{"compound": "low-density a-InGaZnO4 (ρ = 5.53 g/cm³)", "system": "Zn atom (bonded to 4 O; 3.43 Å from the defect) at an O vacancy holding two H (charge 0; as two H on metals; the missing O was bonded to 1 In and 2 Ga; nearest metals Ga at 1.6 Å, In at 2.2 Å, Ga at 2.5 Å, Zn at 2.9 Å and Ga at 3.6 Å)", "method": "DFT-r2SCAN", "remark": "not checked against measurements; a learned potential made the glass; with the core hole its sign may differ", "Zn 1s binding energy shift in the initial-state approximation, relative to the Zn mean in the pristine film [eV]": 0.07, "initial-state contribution to the Zn 1s binding energy shift, referenced to the same atom with no defect present [eV]": 0.06}